Computed values

## bare, unpassivated NiSi(010) (space group No. 62, Pnma setting, b shortest), surface Ni atom (bonded to 4 Si, and to F of the adsorbate; 0.1 Å above the adsorbate-free surface's top heavy atom) beside intact adsorbed WF6, 0.89 nm⁻² coverage
PBEsol ΔSCF on r2SCAN+rVV10 geometries results
remark: its lab check passed, but had no case like this; the thin slab distorts; the surface is metastable, as it has a lower form; partly dissociated, with a bond stretched by over 18%; at best metastable, as a reacted form is lower
core-level Ni 2p3/2 binding-energy shift (relative to the substrate's own line): -1.00 eV